Calculations on Br replacing I (Br_I) in RbH2SeI [#51] (sublattice concentration 1/8) with HSE06 hybrid DFT yield a calculated widest gap near the Fermi level of 4.497 eV and a calculated gap between filled and empty levels of 4.497 eV.
Calculations on Ag replacing Pd (Ag_Pd) (next to 2 Mn, 2 Ni and 8 Pd) in MnPd6Ni [#123] (sublattice concentration 1/24) with PET-OMat-S (machine-learned potential) yield a substitution energy of 0.25 eV.
Calculations on neutral Cu in an interstitial position (Cu_i) in BaCrSeO6 [#5] (27 atoms per supercell) with HSE06 hybrid DFT (remark: doubtful) yield a calculated widest gap near the Fermi level of 2.156 eV, a calculated gap between filled and empty levels of 2.156 eV, a net spin moment of the cell of 7 μB and a largest spin moment on one atom of 2.839 μB.
Calculations on a sheet of ordered Hf0.5Zr0.25Ti0.25Te2 with AM05 (remark: doubtful) yield a work function of 4.86 eV.
With WC, we obtain for a (10-10) film of Ti2Sn (with a thickness of about 8 Å) a work function of 4.23 eV.
With r2SCAN meta-GGA, we obtain for the (110) surface of Ba2Nb2O7 [C2/m] (18.6 Å film) a surface energy of 0.48 J/m2.
With r2SCAN meta-GGA, we obtain for Al substituting for Be in NaLiBe2P2 [P-3m1] (1 in 8) a calculated widest gap near the Fermi level of 1.680 eV and a calculated gap between filled and empty levels of 0.000 eV.
Calculations on the neutral H vacancy (V_H) (site 2 of 2) in orthorhombic BaH4P2O8 (60 atoms per supercell) with r2SCAN+D3(BJ)-ATM (remark: doubtful: the cell isn't fully relaxed) yield a calculated widest gap near the Fermi level of 5.290 eV and a calculated gap between filled and empty levels of 1.145 eV.
Calculations on ordered Ta0.5Nb1.5C [#26] with PET-OMat-S (machine-learned potential) yield a transverse speed of sound in a polycrystal of 3.317 km/s and an elastic Debye temperature of 456.0 K.
Calculations on RuFeAl2 [#225] with r2SCAN+rVV10 yield a density of states within about 0.4 eV of the Fermi level of 0.920 states/eV per atom, a spin polarisation near the Fermi level of -77.42 % and a largest spin moment on one atom of 1.585 μB.
Calculations on Ti3NbMn4 [#47] with r2SCAN meta-GGA yield a lattice constant a of 2.990 Å, a lattice constant b of 4.225 Å and a lattice constant c of 8.418 Å.
Calculations on Ge substituting for In in SrIr2In2 [I4/mmm] (1 in 10) with r2SCAN meta-GGA yield a lattice constant a of 4.501 Å, a lattice constant c of 10.93 Å, a mean distance from the doped site to its 4 nearest neighbours of 2.526 Å and a change in volume per atom of -1.458 %.
With mBEEF, we obtain for americium oxychloride (AmOCl) [#129] a largest spin moment on one atom of 6.138 μB.
Calculations on Zr5SnGe2 [#69] with DFT-LDA yield a density of states within about 0.4 eV of the Fermi level of 0.992 states/eV per atom.
Calculations on Na3Sr3La3O2F16 [#1] (near configuration) with GGA-PBEsol yield a calculated widest gap near the Fermi level of 3.763 eV and a calculated gap between filled and empty levels of 3.763 eV.
With rev-vdW-DF2, we obtain for In2TeS4 [#12] an electron effective mass of 0.31 m_e.
With vdW-DF-C09, we obtain for a sheet of ScSbSe3 [P21/m] (1 layer) (remark: doubtful: it includes the strain energy of another functional's geometry) a formation energy of -0.97 eV/atom.
Calculations on W3TaMo2Al2 [#25] with GGA-PBEsol yield a bulk modulus of 245 GPa.
Calculations on neutral Al on the Rh site (Al_Rh) in Hf2TiRh2NiAl3 [#38] (vs. pure elements, 27 atoms/cell) with HSE06 hybrid DFT (remark: doubtful: it includes the strain energy of another functional's geometry) yield a formation energy of 1.72 eV.
Calculations on a (001)-oriented surface of lead sesquioxide (Pb2O3) [#62] (d_slab = 11.7 Å) with HISS (remark: doubtful: the cells may differ in a second way, such as a distortion that only some of them made, so their differences needn't come from the stated change) yield an ionization potential of 6.01 eV.
With PET-MAD-S 1.6 (machine-learned potential), we obtain for Cd replacing Hg (Cd_Hg) (2-fold site) in Hg2OCl [#2] (sublattice concentration 1/16) a substitution energy of -1.17 eV.
With r2SCAN meta-GGA, we obtain for Se replacing S (Se_S) (site 3 of 5) in a sheet of ordered Hf0.6Ti0.4S2 (sublattice concentration 1/20) an electron affinity of 5.60 eV.
With r2SCAN meta-GGA, we obtain for Be replacing Al (Be_Al) in MoAl12 [#204] (sublattice concentration 1/48) a lattice constant a of 7.518 Å, a mean distance from the doped site to its 11 nearest neighbours of 2.742 Å and a change in volume per atom of -0.682 %.
With r2SCAN+D3(BJ), we obtain for HfTaSe2Te2 [#8] a mean spacing of the layers of 6.539 Å.
Calculations on Bi2OS2 [#129] with HSE06+D3(BJ) yield a median energy of the optical transitions of 3.736 eV.
With DFT-LDA, we obtain for Al substituting for Mo in Mo2Ga2C [P63/mmc] (25% Al) a density of states within about 0.4 eV of the Fermi level of 0.404 states/eV per atom.
With HSE06 hybrid DFT, we obtain for a Ta4Mo3(100) slab [#12] (d_slab = 5.1 Å) a work function of 4.27 eV.
Calculations on α-diniobium carbide [#62] with LAK yield a calculated band gap of 0.00 eV. When NbC0.5 (alloy, orthorhombic) is measured, the band gap is 0 eV (a metal, no gap).
With HSE06 hybrid DFT, we obtain for the neutral Sn vacancy (V_Sn) (site 2 of 2) in HfSnO4 [#47] (24 atoms per supercell) a calculated widest gap near the Fermi level of 1.600 eV, a calculated gap between filled and empty levels of 0.121 eV, a net spin moment of the cell of 4 μB and a largest spin moment on one atom of 0.574 μB.
With vdW-DF3-opt1, we obtain for a Ti4InGeN2(11-20) slab [#187] (d_slab = 7.6 Å) a work function of 3.78 eV.
With optB88-vdW, we obtain for Pb substituting for Cd in Cd2GeAs4 [Pnma] (1 in 8) (remark: doubtful: it includes the strain energy of another functional's geometry) a substitution energy of 0.59 eV.
Calculations on a GdFeO3-type BiRhO3(001) slab (d_slab = 10.6 Å) with mBEEF (remark: doubtful: the cells may differ in a second way, such as a distortion that only some of them made, so their differences needn't come from the stated change) yield an ionization potential of 5.00 eV.